compound & system & theory & remark & result \\
\hline
the reaction Zn(C2H5)Cl* → Zn(C2H5)* + Cl* on Ru(0001) & - & harmonic transition-state theory on r²SCAN+rVV10//rev-vdW-DF2 & the same calculation in rev-vdW-DF2 missed its lab check on barriers; no saddle, as the path falls straight to the products; a reactant or product has no intact minimum & common logarithm of the rate constant of the back reaction in s⁻¹ per site, at 300 °C and unit coverages 4.2 \\
initially bare Ge(100), with buckled dimers (p(2×2)), after adsorbing 6.3 Cl per nm² & removal of one surface atom as GeCl4(g), 1.28 nm² cell & HSE06//r²SCAN+rVV10 & not checked against measurements; an upper bound & energy of removal at the most favourable site found, using surface ligands where any are needed 3.91 eV \\